Calculations on the palladium platinum arsenide Pd$_{3}$PtAs$_{8}$ (R-3) with DFT (PBEsol) yield a longitudinal wave speed c$_{L}$ in a polycrystal of 5.108 km/s, a transverse acoustic velocity v$_{T}$ in polycrystalline form of 2.793 km/s and a Debye temperature from elastic constants of 354.7 K.
Calculations on the potassium vanadium manganese fluoride K$_{2}$VMnF$_{6}$ (Fm-3m) with SevenNet-0 (machine-learned potential) yield a longitudinal wave speed c$_{L}$ in a polycrystal of 5.224 km/s, a transverse acoustic velocity v$_{T}$ in polycrystalline form of 2.759 km/s and a Debye temperature from elastic constants of 370.8 K.
Calculations on Rb2NaBeF6 (Fm-3m) with DFT (PBEsol) yield a longitudinal wave speed c$_{L}$ in a polycrystal of 4.391 km/s, a transverse acoustic velocity v$_{T}$ in polycrystalline form of 2.355 km/s and a Debye temperature from elastic constants of 328.0 K.
With DFT (PBEsol), we obtain for intermetallic Zr$_{4}$AgAu$_{3}$Zn$_{4}$ (Imm2) a longitudinal wave speed c$_{L}$ in a polycrystal of 4.404 km/s, a transverse acoustic velocity v$_{T}$ in polycrystalline form of 2.282 km/s and a Debye temperature from elastic constants of 294.7 K.
Calculations on MgScNi (Cmcm) with DFT (PBEsol) yield a longitudinal wave speed c$_{L}$ in a polycrystal of 5.596 km/s, a transverse acoustic velocity v$_{T}$ in polycrystalline form of 2.894 km/s and a Debye temperature from elastic constants of 375.1 K.
Calculations on intermetallic MgYAu$_{4}$ (F-43m) with PET-OMat-S (machine-learned potential) yield a longitudinal wave speed c$_{L}$ in a polycrystal of 3.308 km/s, a transverse acoustic velocity v$_{T}$ in polycrystalline form of 1.438 km/s and a Debye temperature from elastic constants of 177.2 K.
Calculations on intermetallic La$_{2}$InCu (Fm-3m) with MACE-MPA-0 (machine-learned potential) yield a longitudinal wave speed c$_{L}$ in a polycrystal of 3.189 km/s, a transverse acoustic velocity v$_{T}$ in polycrystalline form of 1.486 km/s and a Debye temperature from elastic constants of 163.5 K.
Calculations on intermetallic VMo$_{2}$Mn (F-43m) with MACE-MPA-0 (machine-learned potential) yield a longitudinal wave speed c$_{L}$ in a polycrystal of 6.405 km/s, a transverse acoustic velocity v$_{T}$ in polycrystalline form of 3.198 km/s and a Debye temperature from elastic constants of 442.9 K.
With PET-OMat-S (machine-learned potential), we obtain for the potassium barium vanadium oxide KBaV$_{2}$O$_{6}$ (Fm-3m) a longitudinal wave speed c$_{L}$ in a polycrystal of 7.663 km/s, a transverse acoustic velocity v$_{T}$ in polycrystalline form of 4.559 km/s and a Debye temperature from elastic constants of 654.6 K.
With PET-OMAD-S (machine-learned potential), we obtain for YGa3 (Pm-3m) a longitudinal wave speed c$_{L}$ in a polycrystal of 4.644 km/s, a transverse acoustic velocity v$_{T}$ in polycrystalline form of 2.748 km/s and a Debye temperature from elastic constants of 341.8 K.
Calculations on the cadmium oxide CdO (Fm-3m) with PET-OMAD-S (machine-learned potential) yield a longitudinal wave speed c$_{L}$ in a polycrystal of 4.975 km/s, a transverse acoustic velocity v$_{T}$ in polycrystalline form of 2.439 km/s and a Debye temperature from elastic constants of 347.3 K. In the lab, it shows a Debye temperature of 450 K.
With MACE-MPA-0 (machine-learned potential), we obtain for the barium titanium lead oxide Ba$_{2}$TiPbO$_{6}$ (Fm-3m) a longitudinal wave speed c$_{L}$ in a polycrystal of 5.662 km/s, a transverse acoustic velocity v$_{T}$ in polycrystalline form of 3.197 km/s and a Debye temperature from elastic constants of 432.9 K.